First-principles data

crystal & space group & case & method & remark & result \\
\hline
ZnSnCSe & I212121 & -0.75% uniaxial strain along [010] & GGA-PBE & - & mean atomic volume 20 Å^3/atom \\
Al2SbAs & P-4m2, #115 & - & GGA-PBEsol & without LO-TO splitting & top zone-centre optical mode 353 1/cm \\